First-principles data

single Pd adatom on the Os(0001) surface
functional: r2SCAN+rVV10
distance to the nearest Os atom (at its lowest site): 2.58 Å
height above the clean surface's outermost atom (at its lowest site): 2.01 Å
Bader charge (at its lowest site): -0.11 e
magnitude of its Hirshfeld spin moment (at its lowest site): 0.00 μB
energy in the hcp hollow less that in the fcc hollow: -0.110 eV